First-principles data

[hybrid DFT (HSE06)] AlSb (F-43m), Bi on Sb's site, with the pure elements as reservoirs (remark: not checked against measurements): formation energy with Fermi level in mid gap = 0.54 eV, most stable charge with Fermi level in mid gap = 0.00 e, formation energy with Fermi level at valence band top (charge 0) = 0.54 eV